First-principles data

crystal & space group & method & remark & energy of mixing ΔE_mix (reference states: Tl2CuCl2Br2 and In2CuCl2Br2, both in space group I4/mmm) [meV/atom] \\
\hline
TlInCuCl2Br2 & Cmcm & r2SCAN meta-GGA & doubtful: it includes the strain energy of another functional's geometry & -3.170 \\